Simulation summary

Compound	Space group	Method	Remark	Formation energy from the elements [eV per atom]
KNdSe$_2$	R-3m, #166	r²SCAN	not the ground state; doubtful: the cell isn't fully relaxed	-2.07
Hf5ZrSe3	R3	GGA-PBEsol	-	-0.81
V$_2$PdCu	P4/mmm, #123	GGA-PBEsol	-	-0.07
PtCoGeSi	Pm, #6	GGA-PBEsol	-	-0.57
Ti4RuNiAl6	Imm2	r²SCAN	-	-0.49
Rh$_2$Cu$_3$Pt$_3$	C222, #21	GGA-PBEsol	-	-0.02
Zr2CoRuSi2	C2/m	GGA-PBEsol	-	-0.91
Li$_2$YScTe$_4$	P-1, #2	GGA-PBEsol	-	-1.20